formula; space group; functional; theoretical smallest direct band-gap energy Eg,dir [eV]
monoclinic Au5SbS4; P2_1; r²SCAN+rVV10; 1.29